Computed values

Task: estimate the r2SCAN+D3(BJ) result for H4SnP2F2 (space group C2/m) (-3% biaxial strain in the (001) plane, other dimensions held).
Answer: total energy per atom referenced to zero strain 6.895 meV/atom and mean in-plane stress (negative in compression) -2.827 GPa

Task: estimate the PET-MAD-S 1.6 (machine-learned potential) result for Co<sub>3</sub>Si (space group P6<sub>3</sub>/mmc) (-1.2% uniaxial strain along [0001]).
Answer: total energy per atom referenced to zero strain 1.838 meV/atom and uniaxial stress (tension positive) -4.795 GPa

Q: What does HSE06 give for Hg<sub>3</sub>MgS<sub>2</sub>Te<sub>2</sub> (space group R3m) (-2% biaxial strain in the (0001) plane)?
A: The total energy per atom referenced to zero strain is 6.378 meV/atom and the mean in-plane stress (negative in compression) is -1.725 GPa.

Q: What does r2SCAN+D3(BJ) give for HfK<sub>2</sub>TeO<sub>6</sub> (space group Fm-3m) (+1.2% uniaxial strain along [001])?
A: The total energy per atom referenced to zero strain is 2.068 meV/atom and the uniaxial stress (tension positive) is 4.254 GPa.

Q: What does PBEsol give for Ga<sub>2</sub>SiS (space group I-42d) (-1% uniaxial strain along [100])?
A: The total energy per atom referenced to zero strain is 0.415 meV/atom and the uniaxial stress (tension positive) is -0.616 GPa.

Task: estimate the PET-OMat-S (machine-learned potential) result for Zn<sub>2</sub>Si<sub>2</sub>PAs<sub>3</sub> (space group C2) (+2% biaxial strain in the (001) plane).
Answer: total energy per atom referenced to zero strain 7.356 meV/atom and mean in-plane stress (negative in compression) 2.664 GPa

Q: What does PET-OMat-S (machine-learned potential) give for PbBa<sub>4</sub>O<sub>5</sub> (space group I4) (+2% biaxial strain in the (001) plane)?
A: The total energy per atom referenced to zero strain is 6.392 meV/atom and the mean in-plane stress (negative in compression) is 2.261 GPa.

Task: estimate the AM05 result for ZrTlLiF<sub>6</sub> (space group P312) (+3% biaxial strain in the (0001) plane, other dimensions held).
Answer: total energy per atom referenced to zero strain 6.388 meV/atom and mean in-plane stress (negative in compression) 1.733 GPa